Computed values

| compound | symmetry | system | functional | remark | result |
|---|---|---|---|---|---|
| Sn2Zn2Ca | I4/mmm | - | PET-OMAD-S (machine-learned potential) | - | heat of formation -0.31 eV per atom |
| Ga4HgP4Se | R3m | - | PET-OMat-S (machine-learned potential) | without LO-TO splitting | top zone-centre optical mode 360 cm^-1 |
| MoNb2Hf | P4/mmm | lead on the niobium site, 1 in 16 | HSE06 | - | density of states within about 0.4 eV of the Fermi energy 0.827 states/eV per atom |
| Au2ScMgSi2 | Amm2 | aluminum on the silicon site, 1 in 8 | GGA-PBEsol | - | density of states within about 0.4 eV of the Fermi energy 0.345 states/eV per atom |